Calculated properties

Heusler Co2MnSi by PW91 -> density of states within about 0.2 eV of the Fermi level 0.309 states/eV per atom, mean Fermi velocity 5.075 10⁵ m/s, spin polarisation near the Fermi level 99.86 %, largest spin moment on one atom 3.280 μB; vs measured: ordered moment = 3.6 μB (L21, for Mn)
LiO2V (space group R-3m, rhombohedral), -2% uniaxial strain along [0001] by PBEsol -> density of states within about 0.2 eV of the Fermi level 0.518 states/eV per atom, mean Fermi velocity 2.848 10⁵ m/s, energy relative to the unstrained cell 2.707 meV/atom, uniaxial stress, positive in tension -4.992 GPa